First-principles data

Crystal; Space group; Case; Theory; Remark; Result
Tm11Sb2Te20; P2/m, monoclinic; -; DFT-r2SCAN; 4f moments left out; magnetization M 0.00 Bohr magnetons per atom
ZnSiAs2; P-4m2; -; DFT-r2SCAN; -; V/N 21.4 Å3/atom
rhodium copper hydride (RhCu3H); Imma, orthorhombic; -; DFT-r2SCAN; -; V/N 10.3 Å3/atom
V8GaSi7As8; P-4m2, tetragonal; (001) facet; DFT-r2SCAN; -; WF 5.14 eV
WPt3 intermetallic; P-3m1, trigonal; (0001) facet, slab: large; DFT-r2SCAN; -; "E_ads(H) from r2SCAN -0.52 eV; ΔE_ads(OH) at the r²SCAN level 1.16 eV; difference in adsorption energy (H minus OH) at the r2SCAN level -1.68 eV"
InPaN2; R3m; -; DFT-HSE06; -; calculated electronic band gap 1.68 eV
titanium cobalt tin telluride (Ti2Co2SnTe); P-4m2, tetragonal; -; r²SCAN+rVV10; -; bulk modulus K 153 GPa
MgHf4C3N2; R-3m, rhombohedral; -; DFT-r2SCAN; -; ΔEf -1.29 eV per atom